Task: estimate the DFT-PBEsol result for Pb4Te2SSe (#8).
Answer: electron effective mass m* 0.40 m0

Q: What does DFT-r2SCAN give for TaTiIr6 (#187)?
A: The volumetric mass density is 19.58 g/cm³, the average nearest-neighbor distance ⟨d_NN⟩ is 2.726 Å, the lattice parameter along the a axis is 5.518 Å, the length of lattice vector c is 4.445 Å and the average nearest-neighbor distance at the 12-coordinate Ti site is 2.750 Å.

Q: What does DFT-PBEsol give for RaSr2PdO5 (#71) (+1.6% uniaxial deformation along [010])?
A: The cell volume per atom is 15.4 Å3/atom.

Task: estimate the mBJ result for KNCO (#160).
Answer: electron effective mass m* 0.75 m0

Task: estimate the r2SCAN+D3(BJ) result for C4H4TlI3N2 (P-1) (remark: doubtful).
Answer: electron effective mass m* 1.92 m0

Task: estimate the DFT-HSE06 result for lithium hexafluoromolybdate(IV) (#149).
Answer: computed bandgap energy 0.00 eV

Q: What does DFT-HSE06 give for Fe2TeSeS2 (#6) ((100)-plane biaxial strain: +3%)?
A: The computed min. direct gap is 0.664 eV.

Q: What does GLLB-SC give for Sr2SiGeH12 (#166) ((0001)-plane biaxial strain: -1.2%) (remark: doubtful)?
A: The harmonic average of the effective mass of holes over crystal directions is 1.016 m0.

Q: What does PET-OMat-S (machine-learned potential) give for LaYNi4Ga2 (#187)?
A: The cell volume per atom is 17.4 Å3/atom.

Q: What does DFT-r2SCAN give for CrAg3S4 (P-43m)?
A: The near-Fermi-level density of states (DOS, window half-width ≈ 0.2 eV) is 0.506 states/eV per atom, the degree of spin polarisation around E_F is 51.77 % and the highest spin magnetic moment among all atomic sites is 1.708 μB.

Q: What does rMS-RPBEl give for TaAsTe (#129) (in the TaAsSe lattice)?
A: The near-Fermi-level density of states (DOS, window half-width ≈ 0.2 eV) is 0.756 states/eV per atom.

Task: estimate the HISS result for MoZn5 (P-62m) (remark: without LO-TO splitting).
Answer: highest Γ-point phonon frequency 254 1/cm

Q: What does WC give for IrGa2Al6 (#189) (remark: doubtful: it includes the strain energy of another functional's geometry)?
A: The E_form is -0.27 eV atom⁻¹.

Q: What does DFT-HSE06 give for LiOsBi2O6 (#146)?
A: The magnetization M is 0.30 μB/atom.

Task: estimate the DFT-PBEsol result for Ruddlesden-Popper Ba4Zr3S10 (#139) (-3% uniaxial deformation along [110]).
Answer: cell volume per atom 25.3 Å3/atom

Task: estimate the DFT-PBEsol result for Ti2PdNi3Al2 (#156) (+1% uniaxial deformation along [1-100]).
Answer: cell volume per atom 13.6 Å3/atom

Task: estimate the OFR2 result for LuFeNS (P4/mmm) (remark: not the ground state).
Answer: near-Fermi-level density of states (DOS, window half-width ≈ 0.2 eV) 0.816 states/eV per atom, mean Fermi velocity ⟨v_F⟩ 2.765 10⁵ m/s, degree of spin polarisation around E_F -62.18 % and highest spin magnetic moment among all atomic sites 2.960 μB

Task: estimate the HSE06+BSE result for C7H10O5 (#1) (under 4 GPa pressure).
Answer: binding energy of the lowest zero-momentum exciton 3.266 eV, optical gap (lowest bright exciton) 5.069 eV and RI at 589 nm (incl. excitons) 1.751

Q: What does DFT-HSE06 give for spinel silicon nitride?
A: The electron effective mass m* is 0.37 m0.
In the lab, Si3N4 (amorphous) shows an electron mass of 0.5 m_e (film, approximate value).

Task: estimate the optB86b-vdW result for CrWB4 (#191) (remark: doubtful: it includes the strain energy of another functional's geometry).
Answer: E_form -0.21 eV atom⁻¹

Q: What does DFT-PBEsol give for Sc2Sb4O8BrCl (I4/mmm)?
A: The Debye temperature from elastic wave velocities is 403.3 K.

Q: What does DFT-r2SCAN give for HfTaNbWSi2 (Amm2)?
A: The near-Fermi-level density of states (DOS, window half-width ≈ 0.4 eV) is 0.587 states/eV per atom and the total energy with respect to the Cm-ordered phase is 0.040 meV/atom.

Task: estimate the DFT (LDA) result for CsBaP (#129).
Answer: harmonic average of the effective mass of holes over crystal directions 0.853 m0, Hill-averaged shear modulus G_H 5.92 GPa, Young's modulus E in the Hill approximation 16.02 GPa, elastic constant C11 30.35 GPa and elastic constant C12 6.32 GPa

Q: What does DFT-HSE06 give for AuSi4As2 (#12)?
A: The cell volume per atom is 19.1 Å3/atom.

Q: What does BEEF-vdW give for MoWCoNi2Si4 (C2) (at 4 GPa)?
A: The near-Fermi-level density of states (DOS, window half-width ≈ 0.4 eV) is 0.532 states/eV per atom.

Task: estimate the MACE-MPA-0 (machine-learned potential) result for MnCu2Ga (#216).
Answer: total energy with respect to the Fm-3m structure 21.20 meV/atom

Q: What does optB88-vdW give for Ru6Al5P (#71)?
A: The near-Fermi-level density of states (DOS, window half-width ≈ 0.4 eV) is 0.577 states/eV per atom.

Task: estimate the DFT-r2SCAN result for V2OH2F2 (#15) (+1.2% shear, axes [010] and [001]).
Answer: magnetization M 0.57 μB/atom

Q: What does DFT-r2SCAN give for PdPtNi4B2 (#38) ((001) plane strained biaxially by +1.6%, remaining dimensions unchanged)?
A: The average nearest-neighbor distance ⟨d_NN⟩ is 2.106 Å, the minimum first-shell coordination distance d_min of Ni is 2.048 Å and the distance from Ni to its farthest first-shell neighbor is 2.062 Å.

Q: What does r2SCAN+rVV10 give for Al2Se5 (#12) (under 3 GPa pressure)?
A: The electron effective mass m* is 0.26 m0.

Q: What does DFT-PBEsol give for europium diiodide (#62)?
A: The electron effective mass m* is 0.66 m0.

Q: What does PET-MAD-S 1.6 (machine-learned potential) give for Hf2RuPdP2 (#122)?
A: The E_form is -0.83 eV atom⁻¹.